{"formula": "TaTlK3O3F3", "sg": "I4mm, no. 107", "xc": "r2SCAN", "electronic permittivity by r2SCAN": 3.01}
{"formula": "Ga2SrBaLi2N4", "sg": "P2_1, no. 4", "xc": "r2SCAN", "density [g/cm³]": 5.12, "energy above competing phases [meV/atom]": 43, "cohesive energy [eV/atom]": 3.86}
{"formula": "TlSbO3", "sg": "P-31c, no. 163", "case": "(0001) slab", "xc": "r2SCAN", "ionization energy [eV]": 5.7}
{"formula": "MoTaSbTe3", "sg": "Pmn2_1, no. 31", "xc": "r²SCAN+D4", "density [g/cm³]": 8.46, "states at Fermi level [per eV per atom]": 0.508}